{"formula": "C10H8N2O8Se2V2", "sg": "P-1", "xc": "r²SCAN+rVV10", "hole mass (at 6° from a) [m_e]": 14}
{"formula": "AgCl5RbSc", "sg": "C2/c", "xc": "HSE06", "calculated band gap [eV]": 4.1}